Computed values

With PBEsol, we obtain for gallium orthoarsenate (GaAsO₄) (space group #14) a bulk modulus of 205 GPa.
With MACE-MPA-0 (machine-learned potential), we obtain for Co2Pt2Ni3 (space group R3m) a bulk modulus of 209 GPa.
Calculations on Fe3Cu3C2 (space group R32) with PET-OMat-S (machine-learned potential) yield a bulk modulus of 168 GPa.
With r²SCAN, we obtain for BaRa₂Al₃Si₃H₃ (space group #146) a bulk modulus of 52 GPa.
With r²SCAN, we obtain for Ti₄AlN₄ (space group #87) a bulk modulus of 235 GPa.
Calculations on NaLiZnS₂ (space group #8) (at the lattice parameters of NaLiMnS₂) with r²SCAN yield a bulk modulus of 37 GPa.
Calculations on magnesium telluride (MgTe) (space group #160) with r²SCAN yield a bulk modulus of 37 GPa.
With SevenNet-l3i5 (machine-learned potential), we obtain for LiNaBi2Te4 (space group Imma) (Imma order with 62% unlike pairs) a bulk modulus of 30 GPa.
Calculations on Heusler MnCo2Si (space group Fm-3m) with SevenNet-0 (machine-learned potential) yield a bulk modulus of 199 GPa.
With PET-OMat-S (machine-learned potential), we obtain for ScTiMn₂ (space group #123) a bulk modulus of 103 GPa.
With PET-OMAD-S (machine-learned potential), we obtain for In₄BSb₂As₃ (space group #160) a bulk modulus of 52 GPa.
With LDA, we obtain for RbInBiH (space group #156) a bulk modulus of 24 GPa.
Calculations on PbCdSTe (space group #160) with MACE-MPA-0 (machine-learned potential) yield a bulk modulus of 46 GPa.
Calculations on Ca₂Sr₂SiGe (space group #115) with vdW-DF-C09 yield a bulk modulus of 35 GPa.
Calculations on Fr₄HgP₂ (space group #166) with PET-MAD-S 1.6 (machine-learned potential) yield a bulk modulus of 17 GPa.
Calculations on Sr₂MgSe₃ (space group #164) (at the lattice parameters of Sr₂MgS₃) with PET-OMAD-S (machine-learned potential) yield a bulk modulus of 83 GPa.